First-principles data

[DFT-r2SCAN] GaAlS3 (Cc) (remark: signs depend on the cell's orientation): electro-optical coefficient r33 = -1.49 pm/V, electro-optical coefficient r13 = 1.39 pm/V, electro-optical coefficient r42 = 1.19 pm/V, electro-optical coefficient r23 = 1.08 pm/V, electro-optical coefficient r51 = 0.94 pm/V, electro-optical coefficient r11 = 0.65 pm/V
[r²SCAN+U] NiCoMnF6 (P42nm): net magnetic moment μ = 0.00 μ_B/atom
[DFT-r2SCAN] PrZr2F11 (Ibam): c_v at 298 K = 0.555 J g⁻¹ K⁻¹
[r²SCAN+U] InSnMoO6 (P42nm): mean vibrational wavenumber of the In sublattice = 176 cm^-1, mean vibrational wavenumber of the Sn sublattice = 205 cm^-1, mean vibrational wavenumber of the Mo sublattice = 257 cm^-1, mean vibrational wavenumber of the O sublattice = 451 cm^-1
[r²SCAN+U and HSE06] Na6MnO4 (P63mc): electronic dielectric constant = 2.94, ε_ion = 6.04, refractive index n = 1.72, birefringence δ = 0.022, normal-incidence reflectance below the band gap = 0.069, electronic dipole polarizability = 13.9 Å³ per formula unit
[r²SCAN+rVV10] LiAlP2S6 (C2/c) (remark: without LO-TO splitting): maximum zone-center phonon frequency (no LO-TO splitting) = 630 cm^-1
[DFT-r2SCAN] Sn(AsO4)F (Pnma) (remark: without LO-TO splitting): maximum zone-center phonon frequency (no LO-TO splitting) = 974 cm^-1
[r²SCAN+U] SrMn3(PO4)3 (Imma), at a temperature of 300 K: force from third-order IFCs as % of that from second-order IFCs at classical thermal displacements = 14, four-phonon share of heat-carrying phonon scattering in per cent = 6, 100 × κ_C/(κ_P + κ_C) = 12